DFT results

formula	system	method	remark	result
α-cristobalite SiO2(101) with 4.9 F per nm²	etch step (*O)2SiF2 + CHF3(g) → (*O)SiF3 + *OCHF2 (CHF3 breaking the Si-O back bond; once the site has reacted with 1 HF), 1.63 nm² cell	HSE06-D3(BJ)//r2SCAN+rVV10	-	calculated E_gap (thin slab, incl. surface states, before reaction) 8.18 eV; highest occupied level of the slab relative to the vacuum level before reaction -10.2 eV; slab LUMO energy vs. vacuum before the reaction step -2.02 eV; calculated transition-state bandgap of the thin slab with surface states 3.87 eV; calculated electronic band gap of the product-adsorbed thin slab, with surface states included 8.06 eV
low-density amorphous structure of InGaZnO4 at 5.53 grams per cubic centimetre	96 O atoms, defect-free quenched configuration #1	LAK on r2SCAN geometries	such values missed their lab check; a learned potential made the glass	avg. ¹⁷O QCC magnitude (C_Q, all sites) 3.46 MHz; average absolute ¹⁷O NQCC (C_Q) across the 51 sites bonded to 3 metal cations 4.43 MHz; average absolute ¹⁷O NQCC (C_Q) across the 45 sites bonded to 4 metal cations 2.37 MHz